First-principles data

[r2SCAN+rVV10] C₁₃H₃BBr₆F₂N₂S (P1̄, no. 2): field gradient Vzz (B) = -0.084 ×10²¹ V/m², field gradient's asymmetry (B) = 0.49, quadrupole coupling size (B) = 0.083 MHz, highest NQR line (B) = 0.043 MHz, field gradient Vzz (S) = 18.0 ×10²¹ V/m², field gradient's asymmetry (S) = 0.65
[DFT-r2SCAN] molybdenum manganese indium carbide MoMnInC (P3̄m1, no. 164): field gradient Vzz (Mo) = 0.71 ×10²¹ V/m², field gradient's asymmetry (Mo) = 0.00, quadrupole coupling size (Mo) = 0.380 MHz, highest NQR line (Mo) = 0.114 MHz, field gradient Vzz (Mn) = 0.22 ×10²¹ V/m², field gradient's asymmetry (Mn) = 0.00